Simulation summary

compound & case & functional & surface energy [J m⁻²] \\
\hline
defect chalcopyrite zinc indium telluride & (103) facet & r2SCAN meta-GGA & 0.4 \\